Task: estimate the r2SCAN result for V2SnO6 [Cm].
Answer: formation energy -2.3 eV atom⁻¹

Task: estimate the HISS result for neutral V_Ta in SrTa₃O₆ [R3m] (50-atom cell).
Answer: density of electronic states g(E) within roughly 0.4 eV on either side of the Fermi level 0.232 states/eV per atom